DFT results

| compound | space group | system | method | remark | highest spin moment of any atom [μB] |
|---|---|---|---|---|---|
| Sc2TaNbO8 | C2 | N substituting for O (site 4 of 4), 1 in 32 | PBEsol | doubtful: this method may have relaxed the cell to another structure than the given one | 0.426 |
| Ba3Nb2O9Sr | P-3m1 | carbon incorporated on the oxygen sublattice (C_O) (6-fold site), sublattice concentration 1/18 | r²SCAN | doubtful | 1.233 |
| rubidium chloride | R3m | sulfur incorporated on the chlorine sublattice (S_Cl) (site 2 of 2), S doping level: 7.14% | r²SCAN | doubtful: differences from other cells or methods may come from unequal k-meshes, smearings or other settings | 0.864 |
| double perovskite Ca2FeO6Os | - | - | r²SCAN | doubtful: the moment doesn't fit the electron count, so bands are partly filled on this k-mesh | 4.071 |